[DFT-r2SCAN] low-density amorphous InGaZnO4 (4.75 g/cm³), O atom (bonded to 2 In and 2 Zn; 3.79 Å from the defect) at an O vacancy (charge 0; the missing O was bonded to 2 In, 1 Ga and 1 Zn; nearest metals Zn at 1.8 Å, Ga at 1.9 Å, In at 2.6 Å, In at 2.6 Å and Ga at 3.3 Å) (remark: not checked against measurements; a learned potential made the glass; with the core hole its sign may differ): O 1s binding energy shift in the initial-state approximation, relative to the O mean in the pristine film = 0.08 eV, change in the atom's initial-state O 1s binding energy on introducing the defect = 0.28 eV